First-principles data

Within rev-vdW-DF2, Ga(C6H15N)Br3(s) (C6H15N = CCN(CC)CC in SMILES notation) (molecular crystal, space group Pna21, 4 formula units per primitive cell, hypothetical packing copied from the Al analogue, an ordered model of a disordered crystal) is found to have a mean Ga-Br bond length of 2.347 Å, a mean Ga-N bond length of 2.070 Å, a shortest intermolecular Br-H contact of 2.84 Å, a shortest intermolecular C-H contact of 2.88 Å, a shortest intermolecular C-C contact of 3.57 Å and a shortest intermolecular Ga-C contact of 4.36 Å.